First-principles data

- isolated Al adatom on Ag(111) under 1.5% biaxial tensile strain: r2SCAN+rVV10 energy change on swapping places with a surface atom -0.298 eV
- vanadium adatom on palladium (100): GGA-PBEsol (remark: the adatom is metastable, as it's lower once it enters or rearranges the surface) energy change on swapping places with a surface atom -0.478 eV
- single Mo adatom on Zn-substituted Al(111) (Zn in 1/4 of the top layer): r2SCAN+rVV10 (remark: a lower site may have been missed; the adatom is metastable, as it's lower once it enters or rearranges the surface; the adatom is partly embedded, or the surface buckles under it; functionals disagree on its spin; the added element's arrangement is assumed) energy change on swapping places with a surface atom -3.107 eV
- a single Co adatom on Ta(110) with Pt in a quarter of its top layer: r2SCAN+rVV10 (remark: the added element's arrangement is assumed) energy change on swapping places with a surface atom 0.287 eV